ωB97M-V/SMD//B3LYP-D4 run on the second transition state in the aqueous cleavage of the Si-C bond of SiF3-CH2CH2SiH3 (a cluster model of SiC or SiCO) by HF, 3 further explicit waters, etchant at 1 mol/L, associative path; at this point: Si-O forms, Si-C breaks and 2 H transfers finished: WBI of the Si–C bond to the leaving group = 0.43, IAO charge on the central Si atom = 2.03 e, IAO charge on the leaving C = -0.67 e
ωB97M-V/SMD//B3LYP-D4 run on intermediate in the aqueous cleavage of the Si-C bond of Si(OSiH3)2(OH)-CH3 (a cluster model of a low-k organosilicate) by water (helped by NH3), 3 further explicit waters, etchant at 1 mol/L, associative path; at this point: adduct finished: WBI of the Si–C bond to the leaving group = 0.76, IAO charge on the central Si atom = 1.76 e, IAO charge on the leaving C = -0.91 e
ωB97M-V/SMD//B3LYP-D4 run on the second transition state in the aqueous cleavage of the Si-C bond of Si(OH)2-CH2 in the ring Si(OH)2CH2(SiH2CH2) (a cluster model of SiC or SiCO) by F⁻, 3 further explicit waters, etchant at 1 mol/L, associative path; at this point: Si-C breaks and H transfer finished: WBI of the Si–C bond to the leaving group = 0.21, IAO charge on the central Si atom = 1.81 e, IAO charge on the leaving C = -1.24 e
ωB97M-V/SMD//B3LYP-D4 run on intermediate in the aqueous cleavage of the Si-C bond of Si(OSiH3)(OH)2-CH3 (a cluster model of a low-k organosilicate) by HF with H3O⁺, 3 further explicit waters, etchant at 1 mol/L, its parts already together, associative path; at this point: adduct finished: WBI of the Si–C bond to the leaving group = 0.80, IAO charge on the central Si atom = 1.84 e, IAO charge on the leaving C = -0.92 e, Wiberg index of the Si–F bond just formed = 0.51
ωB97M-V/SMD//B3LYP-D4 run on first transition state in the aqueous cleavage of the Si-C bond of SiH-CH2 at a corner of the cage Si4(CH2)6, whose other corners bear H (a cluster model of SiC) by F⁻, 3 further explicit waters, etchant at 1 mol/L, associative path; at this point: Si-F forms finished: WBI of the Si–C bond to the leaving group = 0.72, IAO charge on the central Si atom = 1.26 e, IAO charge on the leaving C = -1.09 e, Wiberg index for the partially formed Si-F bond = 0.20